At the DFT (r2SCAN) level, SiGe (F-43m) at a substitutional Al doping level of 7.3×10²⁰ cm⁻³ (Ge-site dopant fraction x = 3.12%) (ordered alloy supercell, periodic charge-neutral doping, pristine r2SCAN lattice constants) (remark: not checked against measurements) shows an average linear lattice strain if the cell were allowed to relax of 0.086 %, a dopant lattice expansion coefficient β = (Δa/a)/N of 1.18 Å3 and a calculated bandgap shift caused solely by the dopants' lattice strain of 0.004 eV. At the DFT (r2SCAN) level, tetragonal (P42/nmc) HfO<sub>2</sub> doped with 12.5 cation% Ce clustered on neighboring cation sites (Hf<sub>28</sub>Ce<sub>4</sub>O<sub>64</sub> supercell, cell shape and volume relaxed to zero stress) (remark: not checked against measurements; the tetragonal cell is distorted, and is tetragonal only on average; the cell is held, and may deform if free) shows a ⟨ε<sub>∞</sub>⟩ of 4.98. At the PBEsol + Landauer transport level, P at the Σ3 (112)[1-10] symmetric tilt grain boundary in fcc Ir (interstitial, 1.38 solute atoms per nm²) (remark: the same calculation in r2SCAN missed its lab check on pure metals' clean boundaries; may not be converged) shows an increase in resistance-area product over the clean boundary of -0.060 fΩ m², a resistance-area product of 0.502 fΩ m², an average probability of electron reflection of 50.2 % and an area-normalised Landauer conductance, G/A of 1.001 ×10¹⁵ S/m². According to r²SCAN on r²SCAN+rVV10 geometries, a C atom (in C3H8HfN; bonded to 2 H, N and C) of the adsorbed product of the step O-H* + (O)2Hf(NEtMe)2* → (O)3Hf(NEtMe)* + HNEtMe (earlier: Hf(NEtMe)4 binds at O-H and loses NEtMe as HNEtMe, then the grafted group loses NEtMe as HNEtMe to another O-H) on hydroxylated α-Al2O3(0001), with 15.3 bridging OH per nm² (coverage 0.73 per nm²) (remark: the product may have lower forms) has a net Bader charge of the carbon atom in the ground state of 0.45 e, a Bader charge on C in the core-hole state, including the charge of the hole of -0.71 e and a Bader electron gain ΔN of the adsorbate in response to core ionization (overestimates the transferred charge) of 0.15. At the LAK level, D0a NbPt<sub>3</sub> (at the r2SCAN equilibrium geometry, lattice constants ordered a < c < b) shows a Sharvin conductance per unit area through the (001) plane of 0.308 ×10¹⁵ S/m², a Sharvin conductance per unit area through the (100) plane of 0.546 ×10¹⁵ S/m², a Sharvin conductance per unit area through the (010) plane of 0.574 ×10¹⁵ S/m², a Sharvin conductance per unit area through the (110) plane of 0.551 ×10¹⁵ S/m², a Sharvin conductance per unit area through the (101) plane of 0.471 ×10¹⁵ S/m² and a Sharvin conductance per unit area through the (011) plane of 0.462 ×10¹⁵ S/m². At the ωB97M-V//ωB97X-D3(BJ) level, e + WFCl → F + WCl+ + 2e (dissociative ionization, gas phase) (remark: not checked against measurements; a ground state's spin is unsure) shows a thermochemical threshold E<sub>th</sub>(0 K) of 14.15 eV. At the vdW-DF2 level, atomic S adsorbed on Ru(0001), with a quarter layer of O in hcp hollows (2×2) (coverage 0.99 per nm²) shows a min. d(S–Ru), adsorbate S to surface Ru of 2.38 Å. At the DD-RSH-CAM level, Si on the Al site in alpha-aluminum trifluoride (remark: this method missed its lab check) shows a maximum stable charge state of 1 e and a minimum stable charge q<sub>min</sub> of -1 e.